DFT results

compound	symmetry	case	method	result
SrGeO₃	R32, #155	-	DFT (r2SCAN)	formation energy -2.14 eV/atom
TaNb₃Se₈	P2/m, #10	+1.5% biaxial strain parallel to (100)	DFT-PBEsol	average DOS within approximately ±0.4 eV of the Fermi level 0.644 states/eV per atom; strain energy per atom 4.106 meV per atom; average in-plane stress (σxx + σyy)/2 (tensile > 0) 2.139 GPa